Simulation summary

SrPd₂Al₂ (P4/nmm, tetragonal); r²SCAN; net spin moment: 0.00 Bohr magnetons per atom
Fe₂CoNi (001) surface (P2/m, monoclinic); r²SCAN; γ_surf: 2.02 J m-2
Sc2WC3 (C2/m); r2SCAN, with independent particles; 193 nm k value of the film: 2.04; 193 nm refractive index (RI) of the film: 1.98; thickness giving an optical density (OD) of 3 at a wavelength of 193 nm: 52 nm
Pt2TiO6 (C2/m), temperature: 300; Boltzmann equation in PET-MAD, on a structure that the potential relaxed and DFT didn't; MLIP-BTE fraction of phonon thermal conductivity arising from intermode tunneling at 300 K: 1.10 %; four-phonon scattering fraction for heat-carrying phonons at 300 K (BTE, MLIP): 5.4 %; cutoff MFP giving half of the total lattice thermal conductivity at 300 K by the BTE with a machine-learned force field: 104.6 nm; a-axis lattice thermal conductivity at 300 K (BTE, machine-learned potential): 18.67 W/m-K; bb component of the lattice thermal conductivity tensor at 300 K (BTE with MLIP force constants): 53.32 W/m-K; c-axis lattice thermal conductivity at 300 K from the Boltzmann transport equation with a machine-learned potential: 14.74 W/m-K